Simulation summary

Within revPBE+D3(BJ), GaAlB2N4 (space group P3m1, no. 156) (at 8 GPa) is found to have a volume of 8.9 Å³ per atom.